First-principles data

NaH4O2I (space group P-1), Se substituting for I, 1 in 6 by r²SCAN => net spin moment of the cell 1 μB, largest spin moment on one atom 0.520 μB
Fe₃Pt intermetallic (space group R3̄m), (0001)-oriented surface, slab thickness = 3.4 Å by HSE (remark: doubtful: it includes the strain energy of another functional's geometry) => surface energy 1.9 J/m2
trirutile ZnTa₂O₆, bismuth atom occupying a tantalum lattice site (BiTa), 1/8 substitution by BEEF-vdW (remark: doubtful: it includes the strain energy of another functional's geometry) => substitution energy 7.5 eV
Pd3Sb2S2 (space group I213), neutral Sb-on-S antisite, 28-atom cell, from the pure elements by r²SCAN => formation energy 0.8 eV
AlNbO₄ (aluminum niobium oxide) (space group P2₁2₁2), (010)-oriented surface, slab thickness = 4.9 Å by r²SCAN => theoretical band gap 2.9 eV
InAl₂PAs₂ (space group P3m1), silicon atom occupying an aluminum lattice site (SiAl) (site 4 of 4), 1/16 substitution by r²SCAN (remark: doubtful: the moment doesn't fit the electron count, so bands are partly filled on this k-mesh) => theoretical gap between filled and empty levels 0.000 eV
Pt₃Cu₇ intermetallic (space group C2/m), (010)-oriented surface, slab thickness = 3.7 Å by r²SCAN => work function 4.9 eV
HfSnPtS₆ (hafnium tin platinum sulfide), atomically thin sheet by r²SCAN => lattice constant a 6.233 Å, height between the outermost atoms 2.823 Å
K₂RbAg₃O₆ (potassium rubidium silver oxide) (space group P2/m) by r2SCAN-L => volume 16 Å³/atom
Ti₂Pt₉In intermetallic (space group P4/mmm), molybdenum atom occupying a titanium lattice site (MoTi), 1/4 substitution by GGA-PBEsol => density of states within about 0.4 eV of the Fermi level 0.553 states/eV per atom, spin polarisation near the Fermi level 5.15 %, net spin moment of the cell 0.558 μB, largest spin moment on one atom 0.368 μB
Pd2In3 (space group P-3m1), V substituting for In (6-fold site), 1 in 18 by r²SCAN => density of states within about 0.4 eV of the Fermi level 0.325 states/eV per atom, spin polarisation near the Fermi level 17.08 %, net spin moment of the cell 2.909 μB, largest spin moment on one atom 2.616 μB
Ti₄BN₂ (space group Cmcm), carbon atom occupying a nitrogen lattice site (CN), 1/12 substitution by GGA-PBEsol => substitution energy 2.2 eV
Tl₃TeO₃F₃ (space group R3), cadmium atom occupying a thallium lattice site (CdTl) (next to 3 F and 3 O), 1/9 substitution by GGA-PBEsol => substitution energy 0.0 eV
Na₂YInI₆ (sodium yttrium indium iodide) (space group R3), neutral sodium-site vacancy (VNa) (site 1 of 2), 30-atom host supercell by HSE => theoretical widest gap near the Fermi level 2.213 eV, theoretical gap between filled and empty levels 0.700 eV, net spin moment of the cell 1 μB, largest spin moment on one atom 0.321 μB
ordered Ba₀.₂₅Sr₀.₇₅S (space group P4/mmm), (110)-oriented surface, slab thickness = 9.1 Å by r2SCAN+D3(BJ) => ionization potential 4.5 eV
Mo₃Ru₅ intermetallic (space group P6̄m2), (112̄0)-oriented surface, slab thickness = 4.1 Å by HSE (remark: doubtful: it includes the strain energy of another functional's geometry) => surface energy 2.9 J/m2
ordered In₀.₄Al₀.₆P₀.₈Sb₀.₂ (space group Cm) by HSE => theoretical widest gap near the Fermi level 1.767 eV, theoretical gap between filled and empty levels 1.767 eV
SrFeO₆I (space group P312), (112̄0)-oriented surface, slab thickness = 5.2 Å by r²SCAN (remark: not the ground state) => electron affinity 5.6 eV
Zr₂PtSi₂Ge, (100) slab, thickness ≈ 8 Å, indices referred to the ordered cell, Ta substituted for the outermost Ge by GGA-PBEsol => mean distance to the nearest neighbour 2.543 Å, height between the outermost atoms 6.456 Å, distance from a replaced site to the nearest atom of the rest of the film 2.513 Å
Ga₃NPSb (space group P3m1) by PET-MAD-S 1.6 (machine-learned potential) => elastic constant C44 34.56 GPa, Poisson's ratio (Hill average) 0.332, longitudinal speed of sound in a polycrystal 4.650 km/s, transverse speed of sound in a polycrystal 2.332 km/s, elastic Debye temperature 288.2 K
ordered ScP₀.₅As₀.₅ (space group P4/mmm), selenium atom occupying an arsenic lattice site (SeAs), 1/8 substitution by r²SCAN => density of states within about 0.4 eV of the Fermi level 0.138 states/eV per atom
Fe₅Ge₃ (iron germanide) (space group P6₃/mcm), aluminum atom occupying an iron lattice site (AlFe) (8-fold site), 1/20 substitution by r²SCAN => density of states within about 0.4 eV of the Fermi level 0.592 states/eV per atom, spin polarisation near the Fermi level -41.99 %, net spin moment of the cell 45.27 μB, largest spin moment on one atom 2.849 μB
Pd₃Ag intermetallic (space group Cmmm), cadmium atom occupying a palladium lattice site (CdPd) (next to 4 Ag and 8 Pd), 1/27 substitution by HSEsol => density of states within about 0.4 eV of the Fermi level 0.646 states/eV per atom
Ra₂MnF₆ (radium manganese fluoride) (space group P3̄m1) by LMBJ => largest spin moment on one atom 4.634 μB
ordered In₀.₅Ga₀.₅Se₀.₅Te₀.₅, atomically thin sheet by GGA-PBEsol (remark: doubtful) => ionization potential 4.9 eV
NbTe4 (space group P4/mcc), (100) surface, 13.0 Å film by BEEF-vdW => work function 5.0 eV
NbW₂MoS₈ (niobium tungsten molybdenum sulfide) (space group P1), bismuth atom occupying a tungsten lattice site (BiW) (site 1 of 2), 1/6 substitution by r2SCAN+D3(BJ) => density of states within about 0.4 eV of the Fermi level 0.235 states/eV per atom
C14 Be2W (space group P63/mmc), Cr substituting for W, 1 in 12 by TM => density of states within about 0.4 eV of the Fermi level 0.248 states/eV per atom
ordered PdIn₀.₅Ga₀.₅ (space group P4/mmm), (110)-oriented surface, slab thickness = 8.7 Å by r²SCAN => mean distance to the nearest neighbour 2.624 Å, distance between the film's outermost nuclei 6.921 Å, shortest distance between two atoms 2.509 Å
Y₂ScGe₂ (yttrium scandium germanide) (space group P4/mbm), (100)-oriented surface, slab thickness = 3.6 Å by HSE => density of states within about 0.2 eV of the Fermi level 1.057 states/eV per atom
Ni₃Fe intermetallic (space group P6₃/mmc), (0001)-oriented surface, slab thickness = 8.0 Å by r²SCAN => magnetic moment 1.3 μB/atom
VWSi₄ (vanadium tungsten silicide) (space group P4/mmm), (101)-oriented surface, slab thickness = 8.8 Å by DFT-LDA (remark: doubtful: it includes the strain energy of another functional's geometry) => surface energy 2.6 J/m2